Calculated properties

When CoBe2Al (I4/mmm) is calculated with DFT (r2SCAN), the cell volume per atom is 9.9 Å3/atom.
We ran DFT (r2SCAN) on GaGeP (P3m1) and found that its cell volume per atom is 21.1 Å3/atom.